DFT-LDA run on polar orthorhombic (Pca21) HfO2 with La on 12.5% of the cation sites and Nb on 12.5% of the cation sites, stress-free, one quasi-random Hf24La4Nb4O64 cell (remark: not checked against measurements) finished: a = 5.222 Å, lattice constant b = 5.049 Å, c-axis lattice parameter = 5.066 Å
LAK on r2SCAN geometries run on amorphous indium gallium zinc oxide with an atomic ratio of In:Ga:Zn = 2:1:1, H atom (of a hydroxyl; nearest O at 0.973 and 2.35 Å; its O has Ga at 1.94 Å (which has 4 O), Zn at 2.19 Å (5 O), Zn at 2.31 Å (4 O)) at interstitial H (charge +1; as a hydroxyl; nearest metals Zn at 2.4 Å, Ga at 2.5 Å, In at 2.7 Å, Zn at 2.8 Å and Ga at 3.1 Å) (remark: such values missed their lab check, which had only other elements; a learned potential made the glass) finished: C_Q(²H) = 0.276 MHz, asymmetry ηQ of the quadrupole coupling tensor = 0.03
hybrid DFT (HSE06) run on Si dangling bond (backed by three Si) with added F near the interface of SiO2 on Si(001) (model 3), 0.9 Å on the silicon side of interface no. 2 (remark: one site in one model; the site was built around H, so may be tight; a lower structure may be missing; not checked against measurements) finished: fluorine binding energy at εF = ε_VBM(Si), taking interstitial F at a depth of 8.1 Å in Si as the reference (positive when binding is favourable) = 2.19 eV, Eb (relative to F_i at 8.1 Å depth in Si, EF = EV + Eg/2 of Si, positive if bound) = 2.75 eV, energy cost of moving the bound F to an interstitial site 8.1 Å into the Si when the Fermi level lies at the Si conduction band minimum (CBM) = 2.69 eV
ωB97X-D3(BJ) run on gaseous TaF4(SMe)⁺, doublet, cation of: tetrafluoro(methanethiolato)tantalum finished: stockholder (Hirshfeld) charge on Ta = 1.11 e, Hirshfeld partial charge on each fluorine atom = -0.14 e, Hirshfeld charge on the methanethiolato ligand = 0.44 e, spin population (Hirshfeld) of the tantalum atom = 0.03, Hirshfeld spin on each F = 0.01, Hirshfeld spin population on the methanethiolato ligand = 0.95